- La₂PI₂ in P-3m1, trigonal, freestanding sheet, 1-layer: PBE+D3(BJ) (remark: doubtful) energy of cleavage 0.26 J/m^2
- anatase-type SnO2 in I41/amd, (001) surface, 15.6 Å film: rigid-ion Morse (force field) surface energy 1.45 J/m^2
- PdTeSe in P3m1, trigonal, P_Se (site 1 of 3), sublattice concentration 1/12: PBE+D3(BJ) lattice parameter along the a axis 3.905 Å, cell parameter along the c axis 14.55 Å, doped-site bond distance d_avg, averaged over the 3 nearest neighbours 2.472 Å, per-atom volume change ΔV/V0 -0.904 %
- ordered Ge₀.₇₅Si₀.₂₅ in P3m1, trigonal, neutral V_Ge (site 6 of 9), 48-atom simulation cell: HSE (remark: doubtful: the moment doesn't fit the electron count, so bands are partly filled on this k-mesh) calculated ε(lowest unoccupied) − ε(highest occupied) 0.000 eV, M_tot per cell 0.994 Bohr magnetons, largest local spin magnetic moment μ_spin 0.161 Bohr magnetons
- Si₂CGe (11-20) in R3m, rhombohedral, slab thickness = 5.3 Å: GGA-PBE average nearest-neighbour interatomic distance 2.011 Å, slab thickness d between the centres of the outermost atoms 4.565 Å, shortest nearest-neighbor distance 1.809 Å
- La4Hf2ZrO12 in R-3: r²SCAN calculated band-gap energy 4.63 eV
- ScInN2 in Pmmn, (010) surface, 6.9 Å film: GGA-PBEsol EA 2.90 eV
- YSc₂N₃ (10-10) in P-3m1, trigonal, slab thickness = 8.5 Å: SevenNet-0 (machine-learned potential) surface energy 2.45 J/m^2
- ordered MoS₁.₅Se₀.₅ in C2/m, monoclinic, freestanding sheet, 2L: r2SCAN+D3(BJ) calculated lowest direct band-gap energy E_dir 1.665 eV
- ZrHf₂Se₆ in P-3m1, trigonal, I_Se (site 2 of 3), sublattice concentration 1/24: PBE+D3(BJ) lattice parameter along the a axis 3.730 Å, cell parameter along the c axis 18.39 Å, doped-site bond distance d_avg, averaged over the 3 nearest neighbours 2.949 Å, per-atom volume change ΔV/V0 1.121 %
- alpha-bismuth (11-20), slab thickness = 4.6 Å: DFT-LDA vacuum work function 4.13 eV [experimental value: Bi (rhombohedral, R-3m): work function = 4.4 eV (photoelectric)]
- ordered Hf₀.₅Ti₀.₅O₂ (110) in Pmc2₁, orthorhombic, slab thickness = 3.6 Å: DFT-LDA EA 4.04 eV
- silicon disulfide in P2₁/c, monoclinic, freestanding sheet, 1-layer: PBE+D3(BJ) EA 3.20 eV
- GaAlIn₂P₂As₂ in C2, monoclinic: GGA-PBEsol calculated band-gap energy 0.79 eV
- ordered InTe₀.₅S₀.₅, freestanding sheet: GGA-PBE E_vac − E_VBM 5.72 eV
- MoWSe₃Te in P3m1, trigonal, neutral Se_W, 24-atom simulation cell, with respect to the elemental phases: MACE-MPA-0 (machine-learned potential) (remark: doubtful: it includes the strain energy of another functional's geometry) ΔEf 2.98 eV